{"compound": "PbSnSSe", "space_group": "#10", "method": "HISS", "calculated largest gap near EF [eV]": 0.239, "calculated gap between the highest occupied and lowest unoccupied levels [eV]": 0.239}
{"compound": "tin platinum sulfide (Sn4PtS10)", "space_group": "#164", "method": "r2SCAN+rVV10", "calculated largest gap near EF [eV]": 1.066, "calculated gap between the highest occupied and lowest unoccupied levels [eV]": 1.066}
{"compound": "RbCrSe2", "space_group": "R3m", "method": "HSE", "calculated largest gap near EF [eV]": 1.615, "calculated gap between the highest occupied and lowest unoccupied levels [eV]": 1.615, "largest atomic spin magnetic moment [Bohr magnetons]": 3.227}
{"compound": "Hg2Zn3Se5", "space_group": "Cm", "system": "neutral Se interstitial, 30-atom cell", "method": "B3LYP+SOC", "calculated largest gap near EF [eV]": 1.085, "calculated gap between the highest occupied and lowest unoccupied levels [eV]": 1.085}